Simulation summary

- [MoOF(OH)4]2- in aqueous media, distorted octahedral, doublet: ωB97M-V/SMD//B3LYP-D4 with no outer waters IAO charge on Mo 1.81 e, q_IAO(F ligand) -0.74 e, IAO charge q(O) of the oxo group -0.68 e, average OH ligand charge (IAO) -0.60 e, charge of the most positive hydrogen atom in the intrinsic atomic orbital basis 0.374 e, spin population at the Mo center 0.94
- [MoF6(OH)]− in water, capped octahedral, singlet: ωB97M-V/SMD//B3LYP-D4 with no outer waters IAO charge on Mo 2.30 e, mean IAO ligand charge ⟨q(F)⟩ -0.51 e, q_IAO(OH ligand) -0.22 e, charge of the most positive hydrogen atom in the intrinsic atomic orbital basis 0.433 e
- [MoCl3(OH)(H2O)2] in water, octahedral, triplet: ωB97M-V/SMD//B3LYP-D4 with no outer waters IAO charge on Mo 1.41 e, mean IAO ligand charge ⟨q(Cl)⟩ -0.49 e, mean IAO fragment charge per aquo ligand 0.17 e, q_IAO(OH ligand) -0.28 e, charge of the most positive hydrogen atom in the intrinsic atomic orbital basis 0.443 e, spin population at the Mo center 1.86
- aqueous [MoF(OH)3(H2O)2]⁻, octahedral, quartet: ωB97M-V/SMD//B3LYP-D4 with no outer waters IAO charge on Mo 1.44 e, q_IAO(F ligand) -0.71 e, average OH ligand charge (IAO) -0.67 e, mean IAO fragment charge per aquo ligand 0.15 e, charge of the most positive hydrogen atom in the intrinsic atomic orbital basis 0.434 e, spin population at the Mo center 2.78
- [MoO3(H2SiO4)]2- in aqueous media, tetrahedral, singlet, ligand bound by 1 O, protonated at O ×2; ligand, in any protonation state: silicate: ωB97M-V/SMD//B3LYP-D4 with no outer waters IAO charge on Mo 1.87 e, partial charge of the coordinated H2SiO4 group in the intrinsic atomic orbital basis -1.42 e, mean intrinsic atomic orbital (IAO) charge per oxo group -0.82 e, charge of the most positive hydrogen atom in the intrinsic atomic orbital basis 0.409 e